Computed values

Compound & Symmetry & System & Theory & Remark & Result \\
\hline
C$_{2}$H$_{4}$ adsorbed on the chlorine-terminated Si$_{0.5}$Ge$_{0.5}$(100) surface with a (2×1) dimer reconstruction and a single Cl on each dimer atom & - & molecular adsorption, coverage 0.82 nm⁻² & ωB97M-V//r²SCAN+rVV10 & not checked against measurements; one random arrangement of the alloy; at best metastable, as a reacted form is lower in r2SCAN+rVV10 & adsorption energy, negative when adsorption is favourable -0.18 eV \\
imidazole adsorbed on TiN(111), with a full layer of O in the places of the next N, and H on one O in three & - & molecular adsorption, coverage 1.08 nm⁻² & r²SCAN+rVV10 & not checked against measurements; an idealized termination & adsorption energy, negative when adsorption is favourable -0.80 eV \\
amorphous In-Ga-Zn oxide (In:Ga:Zn = 5:1:6) & - & Zn atom (bonded to 4 O; 3.15 Å from the defect) at an O vacancy (charge +2; the missing O was bonded to 2 In and 2 Zn; nearest metals Zn at 2.3 Å, In at 2.4 Å, Zn at 2.5 Å, In at 2.6 Å and Zn at 3.0 Å) & HSE06 on r²SCAN geometries & such values missed their lab check; a learned potential made the glass & ⁶⁷Zn NMR quadrupolar coupling parameter C_Q 29.1 MHz \\
(111) face of Si with one Si–H bond per top-layer atom & - & ordered monolayer of the alkyne C10H18 (Si-H* + R-C≡CH → Si-CH=CHR*, R = octyl), areal density 3.91 nm⁻², 2-molecule supercell & rev-vdW-DF2 & this kind of calculation missed its lab check; such changes were mostly too negative & surface-dipole contribution to the work function change on coating (vacuum-level step, no band bending) -0.97 eV \\
amorphous InGaZnO4 of low density (5.53 g/cm³) & - & Ga atom (bonded to 5 O; to 4 O without the defect; 2.37 Å from the defect) at interstitial H (charge -1; as a hydroxyl; nearest metals Ga at 2.4 Å, Zn at 2.5 Å, Ga at 2.7 Å, In at 2.9 Å and Zn at 3.0 Å) & HSE06 on r²SCAN geometries & such values missed their lab check; a learned potential made the glass; metals trap two of the electrons, and in HSE06 such forms are almost never as stable as charge +1; includes a lasting rearrangement of the glass & ⁷¹Ga NMR quadrupolar coupling parameter C_Q 16.2 MHz \\
BuSH adsorbed on Ru(0001), with a quarter layer of O in hcp hollows (2×2) & - & molecular adsorption, coverage 0.99 nm⁻² & rev-vdW-DF2 & - & shortest bond from adsorbate S to surface Ru 2.41 Å \\
process WOCl$_{3}$(g) + e⁻ → WCl$_{3}$(g) + O⁺(g) + 2e⁻ & - & - & B2GP-PLYP-D3(BJ)//ωB97X-D3(BJ) & not checked against measurements & 0 K thermochemical threshold energy 20.92 eV \\
the gas-phase oxidative addition PtCl2(CO)2 + H2 → PtH2Cl2(CO)2 & - & - & PW6B95-D3(BJ)//ωB97X-D3(BJ) & the same calculation in ωB97M-V missed its lab check on transition metals' reaction enthalpies & enthalpy of reaction at 298 K 91.6 kJ/mol \\
reaction of MoO$_{2}$I$_{2}$ with CH$_{3}$OH to form MoO$_{2}$(CH$_{3}$O)I and HI in the gas phase & - & - & transition-state theory with Eckart tunneling on ωB97M-V//ωB97X-D3(BJ) & this method missed its lab check on rates & log10(k$_{∞}$/cm³ molecule⁻¹ s⁻¹) at 100 °C -20.0; log10(k$_{∞}$/cm³ molecule⁻¹ s⁻¹) at 200 °C -18.8; log10(k$_{∞}$/cm³ molecule⁻¹ s⁻¹) at 300 °C -18.0; log10(k$_{∞}$/cm³ molecule⁻¹ s⁻¹) at 400 °C -17.4 \\
hexagonal La2O3 & P-3m1 & C on O's site, charge -1, spin 1/2, on the O site with 6 La at a mean 2.73 Å, about D3d symmetry, nucleus: C with 6 La at 2.73 to 2.74 Å, part of the defect and with the most spin & HSE06 & - & ¹³C isotropic hyperfine parameter a$_{iso}$ 16.5 MHz; anisotropic ¹³C HFC A$_{aniso}$ (A∥ = A$_{iso}$ + 2A_aniso) 55.4 MHz; site spin magnetisation (Voronoi-cell integration) 0.798 electrons; net s-electron spin within the atom's projector augmented-wave sphere 0.014 electrons; p-orbital spin population in the atom's PAW sphere 0.334 electrons \\
gaseous Zr(NMe2)(OMe)3 & - & - & PBE0-D3(BJ) & - & dipole moment μ 0.43 D; E$_{HOMO}$ -5.91 eV; calculated frontier orbital energy gap 5.62 eV; zero-point vibrational energy (ZPVE) 538.0 kJ/mol; molar entropy under standard conditions of pressure, 298 K 569 J/(mol K); ω of the strongest IR band (harmonic) 1208 1/cm \\
an isolated pair of neutral Cr and Xe atoms & - & lowest electronic state found, relative to the separate atoms & scalar-relativistic CCSD(T) & not checked against measurements & interatomic potential at 0.45 Å 2821.6 eV; interatomic potential at 0.5 Å 2050.6 eV; interatomic potential at 0.6 Å 1114.2 eV; interatomic potential at 0.7 Å 657.3 eV; interatomic potential at 0.8 Å 414.5 eV; interatomic potential at 0.9 Å 271.8 eV \\
monoclinic (P21/c) ZrO2 with Sr on 9.38% of the cation sites and compensating vacancies on 4.69% of the O sites & - & stress-free, one quasi-random Zr29Sr3O61 cell & r²SCAN & not checked against measurements & shortest pseudocubic lattice parameter 5.209 Å; median of the three pseudocubic lattice parameters 5.233 Å; largest pseudocubic lattice parameter 5.375 Å \\
2-atom In cluster on the Cu(100) surface & - & lowest total energy among the structures sampled, no cluster-surface reaction & PBEsol & the same calculation in r2SCAN+rVV10 missed its lab check & island binding energy per atom with respect to well-separated adatoms (> 0 if bound) 0.02 eV; energy required to detach a single atom from the cluster onto the bare surface as an isolated adatom 0.04 eV; E$_{bind}$ per atom, free-atom reference (positive = stable) 3.15 eV \\
YNi$_{2}$Ge$_{2}$ & I4/mmm & (110) single crystal, transport along [1-11], fully diffuse surface scattering (p = 0) & r²SCAN + a Boltzmann size-effect model & not checked against measurements; its bulk resistivity comes from a calculation that missed its lab check & thin-film resistivity at 295 K and 5 nm thickness 26.8 μΩ·cm; thin-film resistivity at 295 K and 10 nm thickness 22.8 μΩ·cm; thin-film resistivity at 295 K and 20 nm thickness 20.7 μΩ·cm \\
w-aluminum nitride & - & V$_{N}$ defect, total spin moment of 0 μB in the +3 charge state and 1 μB in the +2 charge state & HISS & such values missed their lab check & Franck–Condon energy E$_{FC}$ in final charge state +3, from the ground-state geometry of initial charge state +2 1.22 eV; Huang–Rhys factor in charge state +3, starting from the geometry of charge state +2 29; 1D effective phonon energy ħΩ, charge +3, +3/+2 CCD 38 meV; Franck–Condon energy E$_{FC}$ in final charge state +2, from the ground-state geometry of initial charge state +3 1.31 eV; Huang–Rhys factor in charge state +2, starting from the geometry of charge state +3 29; 1D effective phonon energy ħΩ, charge +2, +3/+2 CCD 41 meV \\
one Ni atom on free-standing monolayer h-BN with a single B vacancy, at 4% biaxial tension & - & where it lands, in a periodic sheet of 71 atoms & HSE06+rVV10 on r²SCAN+rVV10 geometries & - & highest occupied molecular orbital (HOMO) energy with respect to the vacuum on the atom's side of the sheet -6.51 eV; ε$_{LUMO}$ relative to E$_{vac}$ on the atom's side -4.74 eV \\
gas-phase reaction Al(CH3)3 + Si(OH)2(OSiH3)2 → Al(OSi(OH)(OSiH3)2)(CH3)2 + CH4 & - & second reactant: a molecular model of a geminal silanol; surface modeled: silica & ωB97X-D3(BJ) & the new group bends back onto the metal, which a surface may not allow & length of the new aluminum–oxygen bond in the first reaction product 1.73 Å; Mayer bond order (MBO) of the newly formed Al–O bond in the first product 1.01; Hirshfeld stockholder charge on the first product's aluminum atom 0.56 e \\
m-HfO$_{2}$(010) between two Mo(110) contacts (5.6 extra O/nm²) & - & Mo atom (bonded to 1 O at 2.00 Å and 10 Mo at 2.57 to 3.18 Å; in the electrode's outer plane) in a stack & r²SCAN & one small model of the interface & q$_{Bader}$(Mo) in the ground state 0.40 e \\
amorphous multicomponent oxide with In, Ga and Zn cations in a mole ratio of 1:3:6 & - & Zn atom (bonded to 5 O; to 4 O without the defect; 2.46 Å from the defect) at interstitial H (charge -1; as a hydroxyl; nearest metals Zn at 2.5 Å, Ga at 2.5 Å, In at 2.6 Å, Zn at 2.6 Å and Zn at 2.9 Å) & LAK on r²SCAN geometries & such values missed their lab check; a learned potential made the glass; metals trap two of the electrons, and in HSE06 such forms are almost never as stable as charge +1; includes a lasting rearrangement of the glass & ⁶⁷Zn NMR quadrupolar coupling parameter C_Q -8.1 MHz \\
the product complex of the gas-phase abstraction AlF3 + H → AlF2 + HF & - & doublet & PBE0-D3(BJ)//ωB97X-D3(BJ) & not checked against measurements & relative enthalpy ΔH at 298 K (isolated reactants taken as zero) 31.7 kJ/mol \\
the gas-phase dissociation 1,3,5-C6H3F3 → C6H3F2 (SMILES Fc1c[c]cc(F)c1) + F & - & parent molecule: 1,3,5-trifluorobenzene & PBE0-D3(BJ)//ωB97X-D3(BJ) & not checked against measurements & bond dissociation energy D_0 5.34 eV \\
unimolecular decomposition Ir(CO)(N$_{2}$)⁻ → N$_{2}$ + Ir(CO)⁻ in vacuum & - & - & ωB97M-V//ωB97X-D3(BJ) & not checked against measurements; unsure, as CCSD(T) disagrees; includes a large, rough spin-orbit shift & E$_{diss}$ at 0 K 1.24 eV \\
vicinal 4H-SiC(0001) surface with bilayer steps and H termination & - & reaction CH3(g) + H* → CH4(g) (abstraction by a radical) at a surface C atom at a step's edge, 2.62 nm² surface cell & rev-vdW-DF2//r²SCAN+rVV10 & r2SCAN+rVV10 missed its lab check on barriers & ΔE‡ (from the adsorbed state) 0.31 eV; TS energy vs. separated reactants 0.14 eV; E$_{a}$,rev (from adsorbed products) 0.65 eV; overall activation energy, largest rise from any state to a later one, with desorption included 0.31 eV \\
isolated neutral C–Br diatomic system & - & pair energy minus the sum of the isolated-atom energies, lowest state found & scalar-relativistic MP2 & not checked against measurements & interatomic potential at 1.5 Å -1.842 eV; interatomic potential at 1.6 Å -2.919 eV \\
gas-phase ion-pair formation e⁻ + CuCp(PMe3) → CuCp⁻ + PMe3⁺ + e⁻ & - & - & r²SCAN-D4//ωB97X-D3(BJ) & not checked against measurements; a structure keeps a stray imaginary mode & 0 K thermochemical threshold energy 9.10 eV \\
amorphous multicomponent oxide with In, Ga and Zn cations in a mole ratio of 5:1:3 & - & O atom (bonded to 2 In and 2 Zn; 3.86 Å from the defect) at interstitial H (charge -1; as H on metal; nearest metals Zn at 1.7 Å, Ga at 1.7 Å, Zn at 2.8 Å, Zn at 2.9 Å and Ga at 3.1 Å) & HSE06 on r²SCAN geometries & such values missed their lab check; a learned potential made the glass; usually not the lowest form at this charge; includes a lasting rearrangement of the glass & ¹⁷O quadrupolar coupling constant C_Q 2.68 MHz \\
bulk GaAs (F-43m) in which 3.7% of the arsenic sites are occupied by selenium (impurity density 8.1×10²⁰ cm⁻³) & - & regularly spaced neutral dopants, constrained to the pristine r2SCAN cell, no SO coupling & r²SCAN & not checked against measurements; the sampled k-points may miss some valleys & Fermi energy measured from the bottom of the conduction band in the dopant-free host with as many added electrons and a uniform neutralizing background 0.776 eV \\
α-quartz SiO2 & P3221 & interstitial Pt & G₀W₀@r²SCAN + r²SCAN relaxation energies & a lower state may be missing; spin-orbit coupling matters here, and is left out; less sure for a partly filled d or f shell; the host's gap may be too narrow; not converged with the cell's size; not checked against measurements & (+1/0) thermodynamic transition level above the valence band edge 4.50 eV; (0/−2) thermodynamic transition level above the valence band edge 7.40 eV \\
the aqueous equilibrium [Ru(C3H2O4)(H2O)4]⁺ ⇌ [Ru(C3H2O4)(OH)(H2O)3] + H⁺ & - & ligand, in any protonation state: malonate & PBE0-D3(BJ)/SMD//B3LYP-D4 with no outer waters and a literature proton hydration energy & the same calculation in ωB97M-V/SMD missed its lab check; the method's mean absolute error on like measurements is 4.1 log units & pKa (25 °C) 0.7 \\
bond scission of adsorbed SiH$_{2}$OCH(CH$_{3}$)$_{2}$ that gives CH$_{3}$CH(CH$_{3}$)O* and SiH$_{2}$* on Si-terminated C54-type TiSi$_{2}$(111) & - & - & rev-vdW-DF2 & not checked against measurements & energy change of the surface reaction, each species adsorbed on its own 0.18 eV \\
HfF4(100) with one added HfF4 unit & - & reaction Hf(PMe3)* + 4 F* → HfF4(PMe3)(g) at the added Hf atom (originally bonded to 6 F), 1.52 nm² cell & HSE06-D3(BJ)//r²SCAN+rVV10 & not checked against measurements & etch product desorption energy 2.32 eV \\